DFT results

When Al_4 cluster on α-cristobalite SiO2(101) with 4.9 single silanols per nm² (lowest form found, unreacted with the surface) is calculated with r2SCAN+rVV10 (remark: this method missed its lab check; may include a change of the surface itself; rests on an intact structure that is metastable against reacting with the surface), the energy to remove one atom from the cluster as an isolated adatom is 1.69 eV.
When interstitial O in amorphous In-Ga-Zn-O with an In:Ga:Zn atomic ratio of 4:1:1 (at a site where it rests at charge 0 as a peroxide ion, with O bonded to In at 2.12 Å, Ga at 2.18 Å, and O bonded to Zn at 1.97 Å, In at 2.12 Å, Fermi level at the conduction band minimum, against ½O2) is calculated with r2SCAN (remark: a learned potential made the glass; not checked against measurements, and a related check on crystals missed; one site in one model; includes a lasting rearrangement of the glass), the defect formation energy, q = 0 is 0.87 eV and the defect formation energy, q = -2 is -1.03 eV.
When the reaction Ti(OCH3)* + CH3OH(g) → Ti(OCH3)2* + H* (on O) at a top Ti atom (originally bonded to 5 O) on (110) face of rutile TiO2 without adsorbates (1.15 nm² cell) is calculated with r2SCAN+rVV10 (remark: not checked against measurements; a state may be metastable; sensitive to the slab's thickness), the reaction energy of the ligand's uptake is -0.19 eV.
We ran HSE06 at r2SCAN's lattice on an interstitial H atom next to a Ga dopant on a Si site in zinc-blende SiGe [F-43m] (an ordered alloy, charge 0, Cs symmetry, local vibrational mode: the highest of 4 found about its light atoms, mainly a stretch of Ge-H) (remark: rough, as the stretch pulls hard on its neighbours) and found that its vibrational wavenumber in the harmonic approximation using a cell with 64 sites and a single k point is 2047 cm-1.
We ran r2SCAN with HSE06 band edges on interstitial Cl in alpha-Al2O3 [R-3c] (remark: a lower state may be missing; the guest may have taken a host atom's site; such peaks were too low in GaN) and found that its peak photon energy emitted if electron capture by the 0 charge state is radiative is 1.87 eV.
When Si–N bond rupture upon HCl attack on the silicon nitride model compound Si(NH2)2F-NHSiH3 in aqueous media (3 further explicit waters, etchant at 1 mol/L, its parts already together, associative path) is calculated with DLPNO-CCSD(T)/CBS//B3LYP-D4 plus ωB97M-V/SMD solvation (remark: this method missed its lab check; the change with temperature is unreliable; probably overstates the barrier, as another protonated group would leave first; ωB97M-V's Si-N barriers are far below those from measured etch rates), the per-bond log10 TST rate (rate in s⁻¹) for 1 M preassociated etchant at T = 80 °C is -4.6.
We ran LAK on r2SCAN geometries on an H atom (neighbours Ga at 1.60 Å (which has 3 O), Ga at 1.97 Å (4 O); nearest O at 2.30 and 2.52 Å) at an O vacancy holding one H (charge 0; as H on metal; the missing O was bonded to 3 Ga; nearest metals Ga at 1.8 Å, Ga at 1.9 Å, Ga at 2.3 Å, Zn at 3.1 Å and Zn at 3.2 Å) in amorphous gallium zinc oxide with an atomic Ga:Zn ratio of 1:1 (remark: a learned potential made the glass; this form is never the stable one in HSE06) and found that its s-projected atomic spin population (PAW sphere) is 0.001 electrons.
We ran transition-state theory on HSE06-D3(BJ)//r2SCAN+rVV10 on the reaction N-H* + Si2H6 → N-SiH3* + SiH4 on amorphous Si3N4 with surface densities of 4.3 NH2 and 4.3 NH per nm² (1.16 nm² cell, gas at 10 Pa) (remark: r2SCAN+rVV10 missed its lab check on sticking probabilities; a lower path may exist; its edge-sharing tetrahedra may be unusually reactive; one patch of a glass that a learned potential made; the slab has a lower form; with estimated vibrations) and found that its log10 of the net turnover frequency in s⁻¹ at 150 °C, neglecting competing reactions is -7.4, its log10 of the net turnover frequency in s⁻¹ at 250 °C, neglecting competing reactions is -5.8, its log10 of the net turnover frequency in s⁻¹ at 350 °C, neglecting competing reactions is -4.7 and its log10 of the net turnover frequency in s⁻¹ at 450 °C, neglecting competing reactions is -3.8.
We ran B3LYP-D4/C-PCM with 12 explicit outer waters on [Sc(C5H7O2)(H2O)5]²⁺ in aqueous solution (capped trigonal prismatic, singlet, ligand bound by 2 carbonyl O; ligand, in any protonation state: acetylacetonate) and found that its mean bond length from Sc to the ligand's carbonyl O is 2.134 Å, its average Sc–OH₂ bond length is 2.218 Å, its number of solute–H···OH₂ hydrogen bonds to the outer waters is 9 and its number of H-bonds accepted from outer-shell waters is 3.
We ran binary-encounter-Bethe (BEB) theory on Hartree-Fock orbitals with an ωB97M-V threshold on gaseous n-C4F9 (name: nonafluorobutyl radical) (remark: not checked against measurements) and found that its electron energy at which the ionization cross section peaks is 128 eV.
We ran harmonic transition-state theory on r2SCAN+rVV10//rev-vdW-DF2 on CH3OH* → CH2OH* + H* on Al/Co-terminated CoAl(110) (remark: the same calculation in rev-vdW-DF2 missed its lab check on barriers; the slab's lower magnetic state isn't used) and found that its log10 of the forward rate constant in s⁻¹ at 200 °C is 7.5, its log10 of the forward rate constant in s⁻¹ at 300 °C is 8.2, its log10 of the forward rate constant in s⁻¹ at 400 °C is 8.7, its log10(k_rev/s⁻¹) at 300 °C, per site at unit coverages is 2.1 and its log10 of the probability of reaction per surface impingement from the gas at 300 °C is -2.3.
When CH2 adsorbed on bare Ru(0001) (coverage 0.99 per nm², intact) is calculated with r2SCAN+rVV10 (remark: this method missed its lab check), the adsorption energy E_ads (negative = exothermic) is -4.60 eV.
When sigma-5 (310)[001] symmetric tilt grain boundary in fcc Ag with Ni impurity (one solute atom per 1.07 nm²) is calculated with RPBE (remark: the same calculation in r2SCAN missed its lab check), the energy change on moving the solute from a substitutional site in bulk Ag to the most stable segregation site is -0.26 eV.
When the reaction HfCl4 → HfCl3* + Cl* at a full inhibitor layer of aniline (bound by aniline + OH* → C6H6N* + H2O; 4.2 per nm²) on amorphous HfO2 with 6.7 OH per nm² (1.19 nm² cell, gas at 10 Pa) is calculated with transition-state theory on HSE06-D3(BJ)//r2SCAN+rVV10 (remark: not checked against measurements; an unconfirmed saddle; one patch of a glass that a learned potential made; other bonds change too; with estimated vibrations), the common logarithm of the forward reaction rate coefficient (per second, from the adsorbed state) at 250 °C is -5.8.
When a free-standing h-BN monolayer with one O2 molecule on it and a four-atom pore (one N and its three neighbours removed) whose 6 edge atoms are replaced by O is calculated with RPBE-D3(0) on r2SCAN+rVV10 geometries (remark: r2SCAN+rVV10 missed its lab check on the few such cases measured; partly strain, at r2SCAN+rVV10's lattice constant), the permeation TS energy (gas-phase reference) is 0.78 eV and the penetration barrier relative to the physisorption minimum is 0.87 eV.
When the (310) twin grain boundary in MnP-structure NiSi is calculated with PBEsol (remark: not checked against measurements), the grain boundary energy is 0.880 J/m2.
We ran RPBE ΔSCF on r2SCAN+rVV10 geometries on a Cl atom (in BCl2; bonded to B, and to Ir of the surface) of reacted BCl3 (split into BCl2 (on Ir) and Cl (on Ir)) on bare Ir(111) (coverage 0.98 per nm²) (remark: its lab check passed, but had no case like this; other products may be lower) and found that its Fermi-referenced Cl 2p3/2 XPS binding energy calibrated to a single measured peak is 199.20 eV.
We ran transition-state theory on r2SCAN+rVV10 on the reaction Si-H* + Ru(EtCp)2 → Si-Ru(EtCp)* + EtCpH (Ru(EtCp)2 = bis(ethylcyclopentadienyl)ruthenium) at a full inhibitor layer of butylphosphonic acid (bound by BuPO3H2 + H* → PC4H10O3* + H2; 5.1 per nm²), less one molecule per cell, on H/Si(100)-(2×1) at one H per dimer atom (1.18 nm² cell, gas at 10 Pa) (remark: not checked against measurements; a structure isn't fully relaxed; a surface atom is drawn up, over an unknown barrier; from a constrained structure, not a true saddle; its electronic state is in doubt; other bonds change too; with estimated vibrations) and found that its log10(A / s⁻¹) for the reaction from the adsorbed state at 250 °C is 11.1 and its common logarithm of the forward reaction rate coefficient (per second, from the adsorbed state) at 250 °C is -55.0.
We ran RPBE on rescaled r2SCAN geometries on a single H atom inserted into amorphous Ti35Al15N50 (in one cell, at the highest saddle of the easiest endless path, with nearby atoms Ti 1.73, Ti 1.84, N 2.23 Å away, without zero-point energy) (remark: not checked against measurements; for H in metallic glasses such barriers are mostly above the measured ones; a learned potential made the glass) and found that its activation energy Qp for permeation from gaseous H2 on a per-atom basis is 1.24 eV and its diffusion energy barrier is 1.74 eV.
We ran optB88-vdW//r2SCAN+rVV10 on the reaction MoF5* + H2 → MoHF4* + HF on O-MoF5*-bearing amorphous Ta2O5 surface with 4.7 OH per nm², made by O-H* + MoF6 → O-MoF5* + HF (1.27 nm² cell) (remark: not checked against measurements; one patch of a glass that a learned potential made; the precursor's own reaction is doubtful; the slab has a lower form) and found that its ΔEr for non-interacting reactants going to non-interacting products is 1.20 eV.
When the reaction CCCCC* → CCC* + C2* on Si-terminated IrSi(011) (axes b < a < c) is calculated with rev-vdW-DF2 (remark: not checked against measurements), the reaction energy for separately adsorbed reactants and products is 0.43 eV.
We ran HSE06 on r2SCAN geometries on an O atom (bonded to 3 Ga; 3.54 Å from the defect) at interstitial H (charge -1; as H on metal; nearest metals Ga at 1.6 Å, Ga at 1.7 Å, Ga at 2.5 Å, Ga at 2.6 Å and Ga at 3.2 Å) in amorphous Ga2O3 (remark: such values missed their lab check; a learned potential made the glass; usually not the lowest form at this charge) and found that its ¹⁷O C_Q is 5.43 MHz.
When a shorted capacitor of wurtzite Al0.75Sc0.25N (0001) between Zr-ended ZrN(111) electrodes (8 cation planes thick, ordered alloy with zigzag chains of the rarer cation, rock-salt ZrN strained to fit the film, abrupt single-domain model) is calculated with r2SCAN+rVV10 (remark: not checked against measurements), the lower principal epitaxial strain of the electrode on the film (tensile positive) is -0.9 % and the highest eigenvalue of the in-plane strain tensor of the electrode matched to the film (tension positive) is -0.2 %.
We ran r2SCAN on a Ga atom (bonded to 5 O; 3.48 Å from the defect) at interstitial H (charge -1; as a hydroxyl; nearest metals Ga at 2.4 Å, Zn at 2.6 Å, Zn at 2.6 Å, In at 2.8 Å and Ga at 2.9 Å) in amorphous multicomponent oxide with In, Ga and Zn cations in a mole ratio of 2:2:1 (remark: such values missed their lab check; a learned potential made the glass; it may ionize in a larger cell; metals trap two of the electrons, and in HSE06 such forms are almost never as stable as charge +1) and found that its ⁷¹Ga quadrupolar coupling constant C_Q is -25.7 MHz and its electric-field-gradient (EFG) asymmetry η is 0.89.